First-principles data

compound	method	computed E_gap [eV]	expt.
cubic magnesium silicide	rSCAN	0.42	band gap 0.78 eV (antifluorite, indirect, extrapolated to 0 K, electrical measurements)